First-principles data

Task: estimate the SOGGA result for Mg2Zn4Se3S2Te (P1) (remark: doubtful: it includes the strain energy of another functional's geometry).
Answer: energy of mixing ΔE_mix (reference states: Mg2Zn4S5Te and Mg2Zn4Se5Te, both in space group P3) 5.838 meV/atom